First-principles data

| Crystal | Space group | Method | Remark | Calculated bandgap [eV] |
|---|---|---|---|---|
| Ba2Pd5Ge3 | Ibam | r²SCAN | - | 0.00 |
| Ba5As2O12S2 | Pm, monoclinic | r²SCAN | - | 3.12 |
| Ga5Zn4Mg2 | Immm, orthorhombic | r²SCAN | - | 0.00 |
| Y2PmTl3S6 | C2/m, monoclinic | HSE06 | 4f levels left out | 2.18 |
| Na3CrCO7P | P21/m, monoclinic | HSE06 | - | 3.83 |
| Zn2Ge2AsP3 | C2, monoclinic | GW (G0W0 from r2SCAN) | - | 1.88 |
| NpIn2TlCl6 | C2/m, monoclinic | HSE06 | - | 2.88 |
| ScLiNa2F6 | P21/c, monoclinic | HSE06 | - | 9.71 |
| EuOHAt | Pnma, orthorhombic | HSE06 | - | 2.04 |
| C14H13N2O6V | P-1, triclinic | HSE06 | - | 2.13 |
| SnRh3La2Ge4 | P-4m2, tetragonal | r²SCAN | - | 0.00 |
| SrGeN2 | Pbca, orthorhombic | HSE06 | - | 3.87 |
| RbNaVI6 | P312 | r2SCAN+U+rVV10 | - | 0.43 |
| C14H16N2O8Zn | P-1, triclinic | HSE06 | - | 2.87 |
| Na4Sc3VSe8 | R-3m | HSE06 | - | 1.51 |
| Hf(H2PO4)(PO4)·2H2O | P21 | r2SCAN+rVV10 | - | 6.05 |
| Np2URb2Te6 | C2/m, monoclinic | HSE06 | - | 1.24 |
| PdNiO3 | Imm2, orthorhombic | HSE06 | - | 0.90 |
| Pb2AuCs | Cmcm, orthorhombic | r²SCAN | - | 0.00 |
| FrF3 | P212121, orthorhombic | HSE06 | - | 4.19 |
| Zn2HgCs3F9 | P-3m1, trigonal | r²SCAN | - | 2.72 |
| Np2TlCs3O9 | P-3m1, trigonal | r²SCAN | - | 0.75 |
| Ba4NpHf3O12 | Im-3m | HSE06 | - | 3.62 |
| potassium hexaiodorhenate | P21/c, monoclinic | HSE06 | - | 2.29 |